DFT results

* Al4CO4 in No. 82: SevenNet-l3i5+D3(BJ) (machine-learned potential) lowest zone-center optical phonon frequency (negative if imaginary) 239.4 cm-1
* AgLuSeTe in No. 166: GGA-PBEsol effective mass of electrons 0.40 mₑ
* BaCa2O2SrTe2 in No. 156, +3.6% biaxial strain in the (0001) plane, other dimensions held: r2SCAN meta-GGA lowest zone-center optical phonon frequency (negative if imaginary) 21.83 cm-1, mean high-frequency relative permittivity 4.122, zero-frequency electronic refractive index (directional average) 2.030, double refraction (n_e − n_o) -0.017
* AsZr2 in No. 189: GGA-PBEsol V/N 19.3 Å^3/atom
* MgNb2S6 in C2/m: MACE-MPA-0 (machine-learned potential) (remark: doubtful: it relaxed to a cell whose proportions differ from the given one's by over 8%) lowest zone-center optical phonon frequency (negative if imaginary) 43.87 cm-1
* Ba2Ca2OP2 in No. 139: r2SCAN-L V/N 25.5 Å^3/atom
* GeHfY in No. 129: PET-OMat-S (machine-learned potential) E_form -0.67 eV per atom
* AsB4PSb2 in No. 38, +0.75% biaxial strain in the (010) plane: GGA-PBEsol lowest zone-center optical phonon frequency (negative if imaginary) 94.02 cm-1, κ_l,avg (300 K) 152.9 W/mK, average lattice thermal conductivity of the isotopically pure crystal at 300 K 182.0 W/mK
* Ga4Sb2SeSn in No. 121: GGA-PBEsol compression modulus 49 GPa
* Mn2AlB2 MAB phase in Cmmm, -2% uniaxial strain along [100]: HSE06 hybrid DFT magnetic moment 0.20 Bohr magnetons per atom
* Pt3Ni2In in P4/mmm: HSE06 hybrid DFT theoretical bandgap 0.00 eV
* wurtzite CdSe in No. 186, +2.25% shear strain between [1-100] and [0001]: GGA-PBEsol lowest zone-center optical phonon frequency (negative if imaginary) 32.97 cm-1, κ_l,avg (300 K) 7.152 W/mK, lattice thermal conductivity parallel to c (300 K) 7.503 W/mK, average lattice thermal conductivity of the isotopically pure crystal at 300 K 7.333 W/mK; vs experiment: CdSe (hexagonal, P63mc): thermal conductivity 6.9 W/(m K) (single crystal, along c, undoped); unstrained CdSe (wurtzite, P63mc): thermal conductivity 0.09 W/(cm K), or 9 W/(m K) (300 K)